Computed values

| compound | symmetry | case | method | remark | result |
|---|---|---|---|---|---|
| N₃Ta₄ | I4/mmm | Mo–vacancy pair moving on the Ta sublattice, an ordered alloy, rich limits set by the pure elements or spontaneous vacancies, ignoring other compounds | optB86b-vdW on r2SCAN geometries | the same calculation in r2SCAN missed its lab check; diffusion in real samples may be far faster | activation energy of diffusion with equilibrium vacancies, Ta-rich 5.30 eV; activation energy of diffusion with equilibrium vacancies, N-rich 4.51 eV |
| amorphous InGaZnO₄ cooled from the melt at 3 K/ps | - | O atom (bonded to 2 Ga and 1 Zn at 1.87 to 1.92 Å), defect-free, quenched sample 4 | LAK on r2SCAN geometries | such values missed their lab check; a learned potential made the glass | oxygen-17 quadrupolar coupling C_Q 5.24 MHz |
| gas-phase dissociative ionization e⁻ + Ti(NCO)(OMe)3 → Ti(OMe)3⁺ + NCO + 2 e⁻ | - | - | r2SCAN-D4//ωB97X-D3(BJ) | not checked against measurements | thermochemical reaction threshold ΔE(0 K) 10.92 eV |
| amorphous oxide with a metal composition of In:Ga:Zn = 3:1:2 | - | Zn atom (bonded to 4 O; to 5 O without the defect; 3.88 Å from the defect) at an O vacancy (charge +2; the missing O was bonded to 2 In, 1 Ga and 1 Zn; nearest metals In at 2.1 Å, In at 2.3 Å, Ga at 2.4 Å, Zn at 2.9 Å and Ga at 3.3 Å) | HSE06 on r2SCAN geometries | such values missed their lab check; a learned potential made the glass; includes a lasting rearrangement of the glass | ⁶⁷Zn NQCC (C_Q) -19.1 MHz |
| 4H-SiC | P63mc | interstitial Rh, in its lowest form at each charge | r2SCAN | not checked against measurements | lowest principal value of the force dipole tensor at defect charge q = 0 (positive when it dilates the crystal) 20.7 eV; intermediate principal elastic dipole component, charge 0 (sign convention: positive = expansive) 24.8 eV; largest principal value of the elastic dipole tensor in charge state 0 (positive for lattice expansion) 32.9 eV |
| Al | Fm3̄m | (111) cleavage through a layer of substitutional Cr on Al sites, 3.63 Cr per nm² or 1 per 4 primitive cells of the plane, neutral cell, cut between atomic planes 2.30 Å apart, with Cr on the relaxed surface after cleaving | r2SCAN | - | net Bader charge of chromium 0.10 e; d_min(Cr-Al) 2.735 Å; vertical position of Cr with respect to the outermost host atom (positive outward) -0.12 Å; μ(Cr) 3.12 μB |
| Al-site Cl at the symmetric tilt grain boundary with (101) boundary plane and [010] tilt axis in θ-CuAl₂ | - | substituting on the most open Al site, one solute atom per 0.92 nm² | r2SCAN | not checked against measurements; a lower structure of the clean boundary exists; the solute relaxes over 1 Å off that site | E_seg relative to a substitutional site in bulk CuAl₂ (negative if bound) -1.12 eV |
| AlN | - | N monovacancy, charge +2, spin 1/2, about C3v symmetry, nucleus: Al with 3 N at 1.82 Å, 3.66 Å from the atom with the most spin | DD-PBE0 on HSE06 geometries | - | ²⁷Al C_Q 28.4 MHz; integrated spin magnetization in the atom's Voronoi volume 0.075 electrons |